Calculated properties

formula	space group	system	theory	remark	ρ_film (5 nm, 295 K) [uOhm cm]	ρ_film (10 nm, 295 K) [uOhm cm]	ρ_film (20 nm, 295 K) [uOhm cm]
NbRh	Pmma	(010) top surface, current along [001], single crystal with fully diffuse surfaces	PBEsol + a Boltzmann size-effect model	not checked against measurements; its bulk resistivity comes from a calculation that missed its lab check; the lattice has imaginary phonons at 295 K in one or more functionals	30.5	27.9	26.7
LiIrIn2	Fm-3m	(110) top surface, current in that plane and perpendicular to [1-10], single crystal with fully diffuse surfaces	r2SCAN + a Boltzmann size-effect model	not checked against measurements; its bulk resistivity comes from a calculation that missed its lab check	18.2	13.9	11.5